DFT results

When a sheet of SnGeS₂Se₂ (Cm) (1 ML) is calculated with PBEsol+D3(BJ) (remark: doubtful), the electron effective mass is 0.35 electron masses. When Y at the Zr position (6-fold site) in Zr₃AlC₂ MAX phase (substituted fraction x = 1/18) is calculated with HSE, the density of states within about 0.4 eV of the Fermi level is 0.231 states/eV per atom. We ran r²SCAN on MgTm (Pm3̄m) and found that its magnetic moment is 0.77 μB per atom. When a sheet of Ge₃S₂Se₄ is calculated with GGA-PBEsol (remark: doubtful: the result may owe much to the strain of another method's geometry), the work function is 5.61 eV.